Simulation summary

HSE06 run on ZnCoRh2Sc4 (space group R-3m), Ti_Sc (next to 1 Co, 4 Rh, 6 Sc and 3 Zn), 1 in 16 finished: substitution energy = 0.42 eV
SCAN run on IrAl2O6 (space group P42/mnm), neutral Al-on-Ir antisite, 36-atom cell finished: electronic DOS in a window of about ±0.4 eV centered on the Fermi energy = 0.366 states/eV per atom
r2SCAN+rVV10 run on MoWNb2Se8 (space group P3m1), Cr_Nb (site 1 of 2), 1 in 8 (remark: doubtful: two programs disagree under rVV10) finished: total spin magnetic moment of the cell = 6.237 Bohr magnetons
PBEsol run on SnNiCuAg(010) slab (space group Ama2), 4.5 Å film finished: surface energy per unit area = 0.98 J/m2
PBEsol run on Zr5C3N2 (space group C2/m) finished: electronic DOS in a window of about ±0.4 eV centered on the Fermi energy = 0.238 states/eV per atom
r2SCAN+D4 run on GaCaLiN2(010) slab (space group P2_1/c), 6.9 Å film finished: surface energy per unit area = 1.56 J/m2
MS0 run on Ni2MoTi3 (space group P4/mmm) finished: electronic DOS in a window of about ±0.4 eV centered on the Fermi energy = 1.007 states/eV per atom
PET-OMAD-S+D3(BJ) (machine-learned potential) run on VNbO5 (space group P2_1/m) finished: VRH shear modulus G = 39.05 GPa, Young's modulus (Voigt–Reuss–Hill average) = 95.84 GPa, maximum zone-centre phonon frequency ω_max of the modelled cell = 976.0 cm^-1, ΔE_mix vs. P21/m V2O5 and P21/m Nb2O5 = 32.35 meV atom⁻¹, Poisson's ratio from the Hill-averaged bulk and shear moduli = 0.227
r2SCAN+rVV10 run on Al2CuPt2 (space group P4/mbm), Fe_Pt, 1 in 12 finished: substitution energy = 2.41 eV
HSE06 run on La2Ag3Cu2 (space group C2/m), neutral La vacancy, 28-atom cell finished: electronic DOS in a window of about ±0.4 eV centered on the Fermi energy = 0.465 states/eV per atom
r2SCAN+D3(BJ)-ATM run on Cu2SiSe3 (space group Imm2) finished: electronic DOS in a window of about ±0.2 eV centered on the Fermi energy = 0.070 states/eV per atom
r2SCAN run on theta-Ga2Cu finished: electronic DOS in a window of about ±0.4 eV centered on the Fermi energy = 0.246 states/eV per atom
r2SCAN run on GaAl2Ag4 (space group Pm) finished: calculated density = 7.873 g/cm^3, average nearest-neighbor distance = 2.774 Å, cell parameter a = 5.036 Å, lattice constant b = 2.951 Å, lattice parameter c = 15.85 Å, cell angle beta (conventional cell) = 96.16 degrees
r2SCAN run on PtRh8, (110)-oriented film, about 11 Å thick ({100} on the underlying cubic axes) finished: calculated band gap = 0.00 eV
HSE06 run on TaTlSe3(010) slab (space group Pnma), 5.4 Å film finished: valence band maximum below the vacuum level = 6.36 eV
r2SCAN run on In4P3As (space group P3m1), Ge_In (site 4 of 8), 1 in 24 finished: calculated maximum bandgap in the neighbourhood of the Fermi energy = 0.337 eV, calculated energy separation between the highest filled and lowest empty states = 0.000 eV